compound; space group; functional; result
RhS₄; P2₁/c, #14; r²SCAN+rVV10; "nearest neighbours (S–S) 2.02 Å; nearest neighbours (Rh–S) 2.33 Å"
PtSbSe₄; C2/m, #12; r²SCAN+rVV10; "nearest neighbours (Pt–Se) 2.52 Å; nearest neighbours (Sb–Se) 2.76 Å"
MgTiN2; R-3m; r2SCAN; "nearest neighbours (Ti–N) 2.08 Å; nearest neighbours (Mg–N) 2.20 Å"
tephroite (Mn₂SiO₄); -; r²SCAN+U; "nearest neighbours (Si–O) 1.62 Å; nearest neighbours (Mn–O) 2.13 Å"
TbHoO₂Br₂; P4mm, #99; r²SCAN+rVV10; "nearest neighbours (Ho–O) 2.21 Å; nearest neighbours (Tb–O) 2.23 Å; nearest neighbours (Tb–Br) 3.14 Å; nearest neighbours (Ho–Br) 3.15 Å"
BiSb₃Te₆; P2₁/m, #11; r²SCAN+rVV10; "nearest neighbours (Sb–Te) 2.82 Å; nearest neighbours (Bi–Te) 3.01 Å"
La₄Co₃MnO₁₂; P-1, #2; r2SCAN; "nearest neighbours (Mn–O) 1.90 Å; nearest neighbours (Co–O) 1.92 Å; nearest neighbours (La–O) 2.40 Å"
SrIr₂P₂; P3₂21, #154; r2SCAN; "nearest neighbours (Ir–P) 2.27 Å; nearest neighbours (Sr–P) 3.08 Å"